First-principles data

[r²SCAN+rVV10] polar o-phase (Pca21) Hf₀.₅Zr₀.₅O₂ (110) film with 8 layers of metal ions and vacuum on both sides, polar c axis, layer-by-layer Hf/Zr ordering, 3 adsorbed HF per face per 37 Å² surface unit cell (remark: not checked against measurements): mean metal–ligand bond distance ⟨d⟩ in metal layer 1 numbered from the surface and averaged over the two faces = 2.107 Å, mean metal–ligand bond distance ⟨d⟩ in metal layer 2 numbered from the surface and averaged over the two faces = 2.125 Å, mean metal–ligand bond distance ⟨d⟩ in metal layer 3 numbered from the surface and averaged over the two faces = 2.138 Å, mean metal–ligand bond distance ⟨d⟩ in metal layer 4 numbered from the surface and averaged over the two faces = 2.136 Å
[r²SCAN+rVV10] substrate-free ZrO₂ film 8 cation layers thick, cut parallel to the (100) plane of the tetragonal P42/nmc crystal, indexed in a 3.6 × 3.6 × 5.2 Å basis, double-sided NH₃ adsorption, 3 per side per 37 Å² cell (remark: not checked against measurements): mean metal–ligand bond distance ⟨d⟩ in metal layer 1 numbered from the surface and averaged over the two faces = 2.146 Å, mean metal–ligand bond distance ⟨d⟩ in metal layer 2 numbered from the surface and averaged over the two faces = 2.170 Å, mean metal–ligand bond distance ⟨d⟩ in metal layer 3 numbered from the surface and averaged over the two faces = 2.155 Å, mean metal–ligand bond distance ⟨d⟩ in metal layer 4 numbered from the surface and averaged over the two faces = 2.156 Å
[r²SCAN+rVV10] polar o-phase (Pca21) HfO₂ (001) film with 6 layers of metal ions and vacuum on both sides, [001] polar axis, fluorine replacing oxygen 2 for 1, 2 O replaced per 26 Å² on each face, face polarity from the unrelaxed cut (remark: not checked against measurements; the film left that phase as it relaxed, and what it became depends on the search): bond length averaged over cation layer 1 counting inward from the face toward which the polarization points = 2.076 Å, bond length averaged over cation layer 2 counting inward from the face toward which the polarization points = 2.111 Å, bond length averaged over cation layer 3 counting inward from the face toward which the polarization points = 2.109 Å, bond length averaged over cation layer 4 counting inward from the face toward which the polarization points = 2.109 Å, bond length averaged over cation layer 5 counting inward from the face toward which the polarization points = 2.111 Å, bond length averaged over cation layer 6 counting inward from the face toward which the polarization points = 2.076 Å